Ga$_{4}$P$_{3}$As [Pmm2] / r2SCAN meta-GGA (remark: without LO-TO splitting) / maximum zone-center phonon frequency (no LO-TO splitting) 380 cm^-1
Mo3Ru2Cu3 [Amm2] / PET-MAD-S 1.6 (machine-learned potential) (remark: without LO-TO splitting) / maximum zone-center phonon frequency (no LO-TO splitting) 245 cm^-1